* cubic K3Bi: vdW-DF computed width of the largest electronic gap close to EF 0.315 eV, computed gap between the highest occupied and lowest unoccupied levels 0.315 eV